Calculations on orthorhombic BaCa$_3$S$_4$ in Cmmm with vdW-DF2 yield a V/N of 27 Å3/atom. With HSE06, we obtain for orthorhombic Hf$_2$Ti$_3$VIn$_2$C$_2$ in Fmmm a V/N of 16 Å3/atom. With SevenNet-l3i5 (machine-learned potential), we obtain for cubic Sr$_6$AlFeO$_2$ in Fm-3m a V/N of 28 Å3/atom. With vdW-DF, we obtain for monoclinic SrMg$_2$PAs in Cm a V/N of 25 Å3/atom.